dried amorphous SiO2, with strained, exposed Si and 1.4 free OH per nm², reaction HfCp(NMe2)3 → Hf(C5H5)(NMe2)2* + NMe2* (opening one of the surface's Si-O bonds; HfCp(NMe2)3 = (cyclopentadienyl)tris(dimethylamido)hafnium), 1.45 nm² cell
functional: optB88-vdW//r²SCAN+rVV10
remark: r2SCAN+rVV10 missed its lab check on barriers; a lower path may exist; an unconfirmed saddle; one patch of a glass that a learned potential made; the adsorbed molecule has a nearly broken bond; the slab has a lower form
activation barrier (from the adsorbed state): 1.21 eV

strained Si(001)-2x1:H (−1.5% in-plane, negative for compression), reaction Si3H8(g) + H* → SiH3* + Si2H6(g) (exchange with a surface group; the molecule's Si atom gives one of its own H atoms to the leaving group, and takes the surface's) at a surface Si atom, 2.29 nm² surface cell
functional: ωB97M-V//r²SCAN+rVV10 with a CCSD(T) cluster correction
remark: not checked against measurements; a higher saddle may lie on the way
activation barrier (from the adsorbed state): 2.14 eV
transition-state energy (relative to the separated reactants): 1.56 eV
reverse barrier (from the adsorbed products): 2.25 eV
overall barrier (largest rise from any state to a later one, desorption included): 2.14 eV

otherwise H-covered Si(110), reaction SiCl3* + H* → SiCl2* + HCl(g) (elimination from an adsorbed fragment; the group's Cl leaves with the other site's H, and its Si atom bonds to that site) at two bonded surface atoms (Ge-SiCl3 and Ge-H), 1.25 nm² cell
functional: r²SCAN+rVV10
remark: not checked against measurements; the saddle may be that of another motion
activation barrier: 2.67 eV
reverse barrier (from the adsorbed products): 0.49 eV

β-Si3N4(0001) slab capped with 6.0 NH2/nm² and 6.0 NH/nm², etch step (*N)2GeF2 + HF(g) + H2O(g) → (*N)GeF3···*NH + H2O(g) (HF adding across the Ge-N back bond, with H2O as the proton's relay; once the site has reacted with 1 HF; Ge in place of the reacting Si atom; the site also has a dative bond to *NH2), 1.50 nm² surface cell
functional: HSE06-D3(BJ)//r²SCAN+rVV10
remark: r2SCAN+rVV10 missed its lab check on barriers; a lower adsorbed state, with the proton already passed, may exist
activation barrier (from the adsorbed state): 0.88 eV